Computed values

According to DFT (LDA), a neutral Co-on-Ta antisite in TaWCo3Cu in R3m (simulation box of 24 atoms) has a density of states within about 0.4 eV of the Fermi level of 1.343 states/eV per atom, a spin polarisation near the Fermi level of -5.38 % and a largest spin moment on one atom of 0.694 μB.